DFT results

## OsBeGe in Fdd2
r2SCAN meta-GGA results
total magnetic moment per atom: 0.00 μ_B/atom

## Ag5O2 in R-3m
r2SCAN meta-GGA results
total magnetic moment per atom: 0.00 μ_B/atom

## vacancy-ordered double perovskite K2PdCl6 in Fm-3m
r2SCAN+rVV10 results
total magnetic moment per atom: 0.00 μ_B/atom

## Mg2SiO4 in I4/mmm
HSE06 hybrid DFT results
total magnetic moment per atom: 0.00 μ_B/atom

## Ca2AgGa in Fm-3m
DFT (PBE) results
total magnetic moment per atom: 0.00 μ_B/atom

## CaSnGeO5 in C2/c
HSE06 hybrid DFT results
total magnetic moment per atom: 0.00 μ_B/atom

## CoZrBN in P4/nmm
r2SCAN meta-GGA results
total magnetic moment per atom: 0.00 μ_B/atom

## Ga2GeTe4 in P-3m1
r2SCAN meta-GGA results
total magnetic moment per atom: 0.00 μ_B/atom